Simulation summary

| formula | symmetry | case | theory | result |
|---|---|---|---|---|
| HfO₂ | Pca2₁ | Ti–H defect pair (Ti_Hf–Hᵢ), charge 0, C1 symmetry, atom: the defect's H, with 1 O, 1 Ti and 1 Hf as neighbours | r²SCAN | largest eigenvalue of the on-site force-constant matrix (all other atoms held fixed) 45.9 eV/Å²; second-largest eigenvalue of the single-atom Hessian (all other atoms frozen) 2.81 eV/Å²; smallest eigenvalue of the on-site force-constant matrix with all other atoms held fixed 2.06 eV/Å²; decrease in harmonic zero-point energy on replacing hydrogen with deuterium 91 meV |
| HfZrO₄ | Pc | N–N defect pair (NO–NO), polar orthorhombic phase, Hf and Zr in alternate (001) planes, charge +3, at a 3-fold site of O and a 4-fold site of O, C1 symmetry, atom: the other of the defect's two N, with 1 N, 1 Hf and 1 Zr as neighbours | r²SCAN | largest eigenvalue of the on-site force-constant matrix (all other atoms held fixed) 93.4 eV/Å²; second-largest eigenvalue of the single-atom Hessian (all other atoms frozen) 16.5 eV/Å²; smallest eigenvalue of the on-site force-constant matrix with all other atoms held fixed 5.19 eV/Å² |
| wurtzite AlN | - | C–vacancy defect pair (CN–VN), charge +1, Cs symmetry, atom: the defect's C, with 4 Al as neighbours | r²SCAN | largest eigenvalue of the on-site force-constant matrix (all other atoms held fixed) 30.0 eV/Å²; second-largest eigenvalue of the single-atom Hessian (all other atoms frozen) 26.2 eV/Å²; smallest eigenvalue of the on-site force-constant matrix with all other atoms held fixed 15.7 eV/Å² |
| diamond-cubic Ge | Fd-3m | C on Ge's site next to Si on Ge's site, at the measured lattice, charge 0, C3v symmetry, atom: the defect's C, with 1 Si and 3 Ge as neighbours | r²SCAN | largest eigenvalue of the on-site force-constant matrix (all other atoms held fixed) 12.7 eV/Å²; second-largest eigenvalue of the single-atom Hessian (all other atoms frozen) 9.99 eV/Å²; smallest eigenvalue of the on-site force-constant matrix with all other atoms held fixed 9.96 eV/Å² |